DFT results

formula & system & functional & remark & XPS chemical shift ΔE$_b$ of the O 1s level relative to its mean in the defect-free film [eV] \\
\hline
amorphous-phase InGaZnO$_4$ & O atom (neighbours In at 2.11 Å (which has 5 O), In at 2.12 Å (5 O), In at 2.13 Å (5 O); 2.81 Å from the defect) at an O vacancy (charge 0; the missing O was bonded to 1 In, 1 Ga and 1 Zn; nearest metals Ga at 1.7 Å, Zn at 1.8 Å, In at 2.4 Å, Zn at 3.2 Å and In at 3.4 Å) & r2SCAN ΔSCF & not checked against measurements; a learned potential made the glass & -0.16 \\